Calculated properties

| Compound | Space group | Case | Functional | Remark | ω_max(Γ) [cm^-1] |
|---|---|---|---|---|---|
| Sc2InAlN4 | P2/m, no. 10 | - | PET-OMat-S (machine-learned potential) | without LO-TO splitting | 656 |
| Ta2Os | P-3m1, no. 164 | - | r²SCAN | without LO-TO splitting | 204 |
| orthorhombic palladium monosilicide | - | -3.6% strain applied along the [001] axis | GGA-PBEsol | without LO-TO splitting | 384 |
| Zr4C2SbTe | P-6m2 | - | PET-OMat-S (machine-learned potential) | without LO-TO splitting | 510 |